Computed values

Calculations on the Si<sub>As</sub>–Sn<sub>Ga</sub> center in gallium arsenide (GaAs) (charge 0, atom: Sn with 1 Si at 2.53 Å and 3 As at 2.61 Å, part of the defect) with r2SCAN meta-GGA yield a ground-state partial charge on tin from Bader analysis of 0.61 e.
Calculations on an Sn atom occupying an W site in amorphous Ni<sub>55</sub>W<sub>45</sub> (unweighted average over sites) with r2SCAN meta-GGA (remark: a learned potential made the glass) yield an atoms-in-molecules (AIM) charge on Sn of 0.15 e, a volume assigned to tin by Bader partitioning of the charge density of 16.7 Å3, a magnetic moment of Sn of 0 μ_B and a nearest-neighbour distance from Sn of 2.52 Å.
Calculations on a Sn atom (bonded to 4 N) of intact adsorbed Sn(NMe2)4 on Si(100)-(2×1) with two F atoms per dimer, one at each end (surface coverage 0.85 nm⁻²) with r²SCAN on r²SCAN+rVV10 geometries (remark: at best metastable, as a reacted form is lower) yield an initial-state Bader charge of Sn (no core hole) of 2.06 e.
With r2SCAN meta-GGA, we obtain for the F<sub>O</sub>–Va<sub>Sn</sub> center in tetragonal tin monoxide (charge -1, atom: Sn with 3 O at 2.09 to 2.26 Å and 1 F at 2.34 Å, 2.3 Å from the defect) a ground-state partial charge on tin from Bader analysis of 1.33 e and a Bader charge difference Δq of Sn (defective minus pristine crystal) of 0.01 e.
With r2SCAN meta-GGA, we obtain for an extra Sn atom in hydrogenated amorphous carbon (a-C:H) with 36% H (charge +1, mean over cells' lowest sites) (remark: the glass is a bond-switching model; charge or spin leaves the guest in some cells) an atoms-in-molecules (AIM) charge on Sn of 1.18 e and a total spin magnetic moment of 1 μ_B.
With r2SCAN meta-GGA, we obtain for Sn interstitial in a-Ir<sub>45</sub>Ta<sub>55</sub> (starting positions at the largest voids, after relaxation, mean over sites) (remark: a learned potential made the glass) a net atomic charge of Sn from Bader analysis, saddle point of the easiest hop of 0.05 e, a QTAIM atomic volume of Sn at the saddle point of the hop with the smallest migration barrier of 18.1 Å3, an on-site magnetic moment of tin at the saddle point of the lowest-activation-energy hop of 0 μ_B and a closest-atom distance from Sn at the transition state of the lowest-barrier diffusion hop of 2.56 Å.
Calculations on the point defect Sn<sub>O</sub> in tetragonal iridium oxide (IrO<sub>2</sub>) (space group P4<sub>2</sub>/mnm) with r2SCAN meta-GGA yield a partial charge on tin from Bader analysis of 1.77 e, a local magnetic moment on Sn of 0 μ_B, a relaxation volume ΔV<sub>rel</sub> of 15.4 Å3, a shortest Sn-O interatomic distance of 2.03 Å and a shortest Sn-Ir interatomic distance of 2.42 Å.
Calculations on the Ca<sub>Ga</sub>–Sn<sub>Ga</sub> center in beta-gallium oxide (space group C2/m) (charge 0, on the Ga site with 6 O at 1.94 to 2.07 Å, atom: Sn with 6 O at 2.02 to 2.12 Å, part of the defect) with r2SCAN meta-GGA yield a ground-state partial charge on tin from Bader analysis of 2.55 e.
With r²SCAN on r²SCAN+rVV10 geometries, we obtain for a Sn atom (bonded to 4 N, and to O of the surface) of intact adsorbed Sn(NMe2)4 on (-111)-oriented monoclinic ZrO<sub>2</sub> after surface hydroxylation (4.5 × 10¹⁴ OH/cm² in bridging sites) (surface coverage 0.75 nm⁻²) (remark: a bond of the surface opens) an initial-state Bader charge of Sn (no core hole) of 2.18 e, a final-state partial charge on Sn from Bader analysis, including the charge of the core hole of 2.37 e and a ΔN<sub>Bader</sub> of the adsorbate (core-hole state minus ground state, overestimates charge transfer) of 0.20.
With r2SCAN meta-GGA, we obtain for an extra Sn atom in amorphous Ru46W28N26 (relaxed from the largest voids, mean over sites) (remark: a learned potential made the glass) a Bader charge of Sn at its equilibrium site of 0.63 e, a Bader volume of Sn at rest of 17.4 Å3, a Sn magmom, relaxed site of 0 μ_B and a nearest-neighbor distance of Sn in the relaxed structure of 2.44 Å.